Computed values

Crystal & Symmetry & Theory & Result \\
\hline
Ca$_{2}$PdSi$_{3}$ & Fmmm & r2SCAN & Ca 3d partial density of states at the Fermi level per eV per Ca atom 0.25; Pd 4d partial density of states at the Fermi level per eV per Pd atom 0.19; Si 3p partial density of states at the Fermi level per eV per Si atom 0.37 \\
ScHfZr$_{4}$ & Immm & r2SCAN & Sc 3d partial density of states at the Fermi level per eV per Sc atom 0.25; Hf 5d partial density of states at the Fermi level per eV per Hf atom 0.30; Zr 4d partial density of states at the Fermi level per eV per Zr atom 0.52 \\
LaHf$_{5}$ & P-62m & r2SCAN & La 5d partial density of states at the Fermi level per eV per La atom 0.48; La 4f partial density of states at the Fermi level per eV per La atom 0.12; Hf 5d partial density of states at the Fermi level per eV per Hf atom 0.79 \\
Zr3InN & P4/mbm & r2SCAN & Zr 4d partial density of states at the Fermi level per eV per Zr atom 0.65; In 5s partial density of states at the Fermi level per eV per In atom 0.016; In 5p partial density of states at the Fermi level per eV per In atom 0.21; N 2p partial density of states at the Fermi level per eV per N atom 0.064 \\
RhCuSn$_{4}$ & I4/mcm & r2SCAN & Rh 4d partial density of states at the Fermi level per eV per Rh atom 0.37; Cu 3d partial density of states at the Fermi level per eV per Cu atom 0.059; Sn 5s partial density of states at the Fermi level per eV per Sn atom 0.080; Sn 5p partial density of states at the Fermi level per eV per Sn atom 0.18 \\
ScNi$_{6}$Ge$_{4}$ & P-6m2 & r2SCAN & Sc 3d partial density of states at the Fermi level per eV per Sc atom 0.98; Ni 3d partial density of states at the Fermi level per eV per Ni atom 0.54; Ge 4s partial density of states at the Fermi level per eV per Ge atom 0.030; Ge 4p partial density of states at the Fermi level per eV per Ge atom 0.31 \\
ScTa$_{2}$Ru$_{3}$ & P4/mmm & r2SCAN & Sc 3d partial density of states at the Fermi level per eV per Sc atom 0.13; Ta 5d partial density of states at the Fermi level per eV per Ta atom 0.49; Ru 4d partial density of states at the Fermi level per eV per Ru atom 0.41 \\
Ge3Se4 & C2/m & r2SCAN & Ge 4s partial density of states at the Fermi level per eV per Ge atom 0.20; Ge 4p partial density of states at the Fermi level per eV per Ge atom 0.075; Se 4p partial density of states at the Fermi level per eV per Se atom 0.34 \\
SrCu$_{2}$Sb$_{2}$ & I4/mmm & r2SCAN & Sr 4d partial density of states at the Fermi level per eV per Sr atom 0.30; Cu 3d partial density of states at the Fermi level per eV per Cu atom 0.096; Sb 5s partial density of states at the Fermi level per eV per Sb atom 0.054; Sb 5p partial density of states at the Fermi level per eV per Sb atom 0.47 \\
YAgSi2 & Cmcm & r2SCAN & Y 4d partial density of states at the Fermi level per eV per Y atom 0.34; Ag 4d partial density of states at the Fermi level per eV per Ag atom 0.046; Si 3p partial density of states at the Fermi level per eV per Si atom 0.19 \\
Sc4GaS2 & Cmcm & r2SCAN & Sc 3d partial density of states at the Fermi level per eV per Sc atom 0.93; Ga 4s partial density of states at the Fermi level per eV per Ga atom 0.007; Ga 4p partial density of states at the Fermi level per eV per Ga atom 0.20; S 3p partial density of states at the Fermi level per eV per S atom 0.039 \\
Ca$_{3}$LaZn$_{8}$ & P3m1 & r2SCAN & Ca 3d partial density of states at the Fermi level per eV per Ca atom 0.52; La 5d partial density of states at the Fermi level per eV per La atom 0.84; La 4f partial density of states at the Fermi level per eV per La atom 0.12; Zn 3d partial density of states at the Fermi level per eV per Zn atom 0.008 \\
beta-PdBi & - & r2SCAN & Pd 4d partial density of states at the Fermi level per eV per Pd atom 0.24; Bi 6s partial density of states at the Fermi level per eV per Bi atom 0.052; Bi 6p partial density of states at the Fermi level per eV per Bi atom 0.46 \\
Co3Ga2Al & P4/mmm & r2SCAN & Co 3d partial density of states at the Fermi level per eV per Co atom 0.44; Ga 4s partial density of states at the Fermi level per eV per Ga atom 0.010; Ga 4p partial density of states at the Fermi level per eV per Ga atom 0.11; Al 3p partial density of states at the Fermi level per eV per Al atom 0.11 \\
UCo2Ge2 & I4/mmm & r2SCAN & U 6d partial density of states at the Fermi level per eV per U atom 0.30; U 5f partial density of states at the Fermi level per eV per U atom 0.84; Co 3d partial density of states at the Fermi level per eV per Co atom 0.44; Ge 4s partial density of states at the Fermi level per eV per Ge atom 0.021; Ge 4p partial density of states at the Fermi level per eV per Ge atom 0.15 \\
Y$_{2}$TaRu$_{3}$ & Cmmm & r2SCAN & Y 4d partial density of states at the Fermi level per eV per Y atom 0.16; Ta 5d partial density of states at the Fermi level per eV per Ta atom 0.17; Ru 4d partial density of states at the Fermi level per eV per Ru atom 0.25 \\
Ca5Pd2Au & I4/mcm & r2SCAN & Ca 3d partial density of states at the Fermi level per eV per Ca atom 0.47; Pd 4d partial density of states at the Fermi level per eV per Pd atom 0.088; Au 5d partial density of states at the Fermi level per eV per Au atom 0.040 \\
Sc$_{3}$MnGa$_{2}$ & Cmmm & r2SCAN & Sc 3d partial density of states at the Fermi level per eV per Sc atom 0.83; Mn 3d partial density of states at the Fermi level per eV per Mn atom 0.89; Ga 4s partial density of states at the Fermi level per eV per Ga atom 0.017; Ga 4p partial density of states at the Fermi level per eV per Ga atom 0.27 \\
Eu$_{2}$Pt$_{3}$Sn$_{5}$ & Cmc2$_{1}$ & r2SCAN & Eu 5d partial density of states at the Fermi level per eV per Eu atom 0.25; Eu 4f partial density of states at the Fermi level per eV per Eu atom 1.16; Pt 5d partial density of states at the Fermi level per eV per Pt atom 0.14; Sn 5s partial density of states at the Fermi level per eV per Sn atom 0.045; Sn 5p partial density of states at the Fermi level per eV per Sn atom 0.22 \\
CoPt4 & R-3m & r2SCAN & Co 3d partial density of states at the Fermi level per eV per Co atom 1.21; Pt 5d partial density of states at the Fermi level per eV per Pt atom 1.04 \\
Ca$_{2}$IrAuC & P4/mmm & r2SCAN & Ca 3d partial density of states at the Fermi level per eV per Ca atom 0.23; Ir 5d partial density of states at the Fermi level per eV per Ir atom 0.30; Au 5d partial density of states at the Fermi level per eV per Au atom 0.028; C 2p partial density of states at the Fermi level per eV per C atom 0.22 \\
Rh$_{5}$ZnAl$_{4}$ & P4/mmm & r2SCAN & Rh 4d partial density of states at the Fermi level per eV per Rh atom 0.21; Zn 3d partial density of states at the Fermi level per eV per Zn atom 0.010; Al 3p partial density of states at the Fermi level per eV per Al atom 0.088 \\
BaLaMg$_{2}$In$_{2}$ & P-3m1 & r2SCAN & Ba 5d partial density of states at the Fermi level per eV per Ba atom 0.55; La 5d partial density of states at the Fermi level per eV per La atom 0.51; La 4f partial density of states at the Fermi level per eV per La atom 0.081; In 5s partial density of states at the Fermi level per eV per In atom 0.015; In 5p partial density of states at the Fermi level per eV per In atom 0.51 \\
NbVGaC & P-6m2 & r2SCAN & Nb 4d partial density of states at the Fermi level per eV per Nb atom 0.49; V 3d partial density of states at the Fermi level per eV per V atom 1.13; Ga 4s partial density of states at the Fermi level per eV per Ga atom 0.004; Ga 4p partial density of states at the Fermi level per eV per Ga atom 0.14; C 2p partial density of states at the Fermi level per eV per C atom 0.052 \\